LAK on r2SCAN geometries gives a Zn atom (bonded to 4 O; 3.97 Å from the defect) at an O vacancy holding two H (charge 0; as two H on metals; the missing O was bonded to 1 In, 1 Ga and 1 Zn; nearest metals Ga at 1.9 Å, Zn at 2.3 Å, In at 2.5 Å, Ga at 2.8 Å and Ga at 3.1 Å) in a-InGaZnO4 (remark: such values missed their lab check; a learned potential made the glass; includes a lasting rearrangement of the glass) a ⁶⁷Zn quadrupole coupling constant (C_Q) of 23.0 MHz.